Calculations on Y2SbSe (space group R-3m, No. 166) with PET-OMat-S (machine-learned potential) yield an isotropic shear modulus μ (Hill approximation) of 34.09 GPa, a polycrystalline Young's modulus (Hill) of 87.56 GPa, an elastic constant C11 of 110.4 GPa, an elastic constant C12 of 37.90 GPa, an elastic constant C13 of 54.48 GPa and an elastic constant C33 of 94.82 GPa.

With HSE06, we obtain for beta-magnesium pyrovanadate (ε = +1.6% along [100], all other strain components zero) a theoretical band-gap energy of 4.31 eV.

Calculations on lanthanum copper indium oxide (LaCu2InO4) (space group P-3m1, No. 164) (under biaxial strain of +3% in the (0001) plane) with AM05 yield a ΔE vs. the undeformed cell of 12.41 meV atom⁻¹ and an average in-plane normal stress (+ tensile, − compressive) of 4.183 GPa.

With GGA-PBEsol, we obtain for K3AlGa2O6 (space group C2/m) a bulk modulus B0 of 122 GPa.